PBE0 run on tetragonal barium molybdate finished: calculated largest E_g near the Fermi energy = 6.346 eV, calculated HOMO-LUMO energy gap ΔE_HL = 6.346 eV [measured: optical gap 4.3 eV (scheelite, powder, solid-state synthesis at 900 C, crystallite size 154 nm, UV-Vis absorption)]
DFT (r2SCAN) run on Ta4Rh5 in I4/mmm, (100) surface, 12.6 Å film finished: DOS within ~0.2 eV of E_F = 0.766 states/eV per atom
DFT (PBEsol) run on Zn3CuAg2(010) slab in Cmmm, orthorhombic, 19.0 Å film finished: DOS within ~0.2 eV of E_F = 0.265 states/eV per atom
optB86b-vdW run on Cu2V(10-10) slab in P6/mmm, hexagonal, 17.9 Å film (remark: doubtful: it includes the strain energy of another functional's geometry) finished: surface energy σ = 2.59 J m⁻²
DFT (r2SCAN) run on LaYMg5Cd in P4/mmm finished: stiffness matrix element C33 = 64.87 GPa, stiffness matrix element C44 = 38.96 GPa, alloy formation enthalpy from the P4/mmm parent compounds LaYCd6 and LaYMg6 = 10.81 meV/atom, isotropic Poisson ratio (VRH) = 0.226, polycrystalline P-wave velocity = 4.539 km/s, polycrystalline transverse sound velocity = 2.700 km/s
PET-OMAD-S (machine-learned potential) run on ZnY5 in P4/mmm, tetragonal (remark: without LO-TO splitting) finished: maximum zone-center phonon frequency (no LO-TO splitting) = 144 cm-1
HSE12s run on TiPt2Al4 in R-3m, (0001) surface, 13.8 Å film finished: calculated band gap E_g = 0.00 eV
DFT (r2SCAN) run on antiferrodistortive STO, Ta replacing Sr, 1 in 8 (remark: doubtful: differences from other cells or methods may come from unequal k-meshes, smearings or other settings) finished: maximum spin magnetic moment on a single atom = 0.286 μB
rev-vdW-DF2 run on Pt4HfS2Se8, ultrathin sheet finished: ionisation energy = 5.47 eV
hybrid DFT (HSE06) run on InAu2Mg3(101) slab in P4/mmm, tetragonal, 6.3 Å film finished: DOS within ~0.2 eV of E_F = 0.394 states/eV per atom
DFT (PBEsol) run on ZrScMg in P4/nmm, tetragonal, neutral O in an interstitial position, 24-atom cell finished: DOS within ~0.4 eV of E_F = 0.883 states/eV per atom
MACE-MPA-0 (machine-learned potential) run on ordered Sc0.25In0.5Al0.25N in Amm2, orthorhombic, Zr replacing Sc, 1 in 4 finished: substitutional energy = 0.32 eV